monoclinic Pt<sub>3</sub>Ni<sub>5</sub>Si<sub>8</sub> (space group Pm, no. 6), neutral Si vacancy defect (VSi) (site 1 of 8), 32-atom host supercell by DFT-PBE → average outward displacement of the defect's nearest neighbors 0.026 Å, maximum displacement of a host atom from its unrelaxed position 0.153 Å
tetragonal NiSi<sub>2</sub> (nickel disilicide) (space group I4/mcm, no. 140), neutral Ni antisite on the Si site (NiSi), biaxial ε<sub>∥</sub> = +0.8% on (001), 24 atoms/cell by DFT-PBEsol → average outward displacement of the defect's nearest neighbors 0.102 Å, maximum displacement of a host atom from its unrelaxed position 0.181 Å
HfTiN (space group Cmmm), neutral Ti-on-Hf antisite, 24-atom cell by DFT-PBEsol → average outward displacement of the defect's nearest neighbors -0.058 Å, maximum displacement of a host atom from its unrelaxed position 0.075 Å
rhombohedral CdZnSSe (space group R3m, no. 160), neutral Zn antisite on the Cd site (ZnCd), 28-atom host supercell by DFT-PBEsol → average outward displacement of the defect's nearest neighbors -0.153 Å, maximum displacement of a host atom from its unrelaxed position 0.164 Å
α-tin(II) oxide, neutral Sn vacancy defect (VSn), 32-atom host supercell by r2SCAN+rVV10 → average outward displacement of the defect's nearest neighbors 0.201 Å, maximum displacement of a host atom from its unrelaxed position 0.201 Å
monoclinic Hf<sub>2</sub>Zr<sub>3</sub>NbN<sub>6</sub> (space group P2/m, no. 10), neutral N vacancy defect (VN) (next to 2 Hf, 2 Nb and 2 Zr), 24-atom host supercell by DFT (r2SCAN) → average outward displacement of the defect's nearest neighbors 0.015 Å, maximum displacement of a host atom from its unrelaxed position 0.038 Å
hexagonal Ti<sub>4</sub>GaC<sub>2</sub>Bi (space group P-6m2, no. 187), neutral Ga antisite on the C site (GaC), 32-atom host supercell by DFT-PBE → average outward displacement of the defect's nearest neighbors 0.236 Å, maximum displacement of a host atom from its unrelaxed position 0.246 Å
CoPt3O6 (space group Cmmm), neutral O vacancy (4-fold site), 30-atom cell by DFT-PBEsol (remark: not the ground state) → average outward displacement of the defect's nearest neighbors -0.029 Å, maximum displacement of a host atom from its unrelaxed position 0.205 Å
trigonal InGa<sub>3</sub>Te<sub>4</sub> (space group P3m1, no. 156), neutral Te vacancy defect (VTe) (site 1 of 4), 32-atom host supercell by PBE+D3(BJ) → average outward displacement of the defect's nearest neighbors -0.368 Å, maximum displacement of a host atom from its unrelaxed position 0.382 Å
chalcopyrite CuGaSe2 (space group I-42d), neutral Cu vacancy, 32-atom cell by DFT-PBEsol → average outward displacement of the defect's nearest neighbors -0.134 Å, maximum displacement of a host atom from its unrelaxed position 0.140 Å
rhombohedral Al<sub>2</sub>NP (space group R3m, no. 160), neutral P antisite on the Al site (PAl) (3-fold site), 28-atom host supercell by DFT (LDA) → average outward displacement of the defect's nearest neighbors 0.444 Å, maximum displacement of a host atom from its unrelaxed position 0.563 Å
tetragonal SnPbO<sub>2</sub> (space group P4/nmm, no. 129), neutral Sn vacancy defect (VSn), 32-atom host supercell by rev-vdW-DF2 → average outward displacement of the defect's nearest neighbors 0.285 Å, maximum displacement of a host atom from its unrelaxed position 0.286 Å